DFT results

Crystal & Space group & Method & Remark & Excess enthalpy over a mechanical mixture of P4/mmm Ba$_{2}$TiSnO$_{6}$ and P4/mmm Sr$_{2}$TiSnO$_{6}$ [meV atom⁻¹] \\
\hline
SnTiSrBaO$_{6}$ & Pmmm, No. 47 & BLYP & doubtful: it includes the strain energy of another functional's geometry & 3.645 \\